First-principles data

| Formula | Space group | Method | Distance to the next valence band of its spin [eV] |
|---|---|---|---|
| FrNaHgF6 | No. 149 | DFT-r2SCAN | 0.00 |
| CaLa2CrO6 | No. 2 | r2SCAN+U | 0.01 |
| AgCrHfS4 | No. 10 | DFT-r2SCAN | 0.01 |
| MgFeO3 | R-3 | r2SCAN+U | 0.00 |
| PbCo(SeO4)2 | No. 12 | r2SCAN+U | 0.09 |
| Eu4OCl6 | P63mc | r2SCAN+rVV10 | 0.00 |
| K3CoBr5 | No. 140 | r2SCAN+U+rVV10 | 0.05 |
| Cs2TlNiOF5 | No. 107 | r2SCAN+U | 0.00 |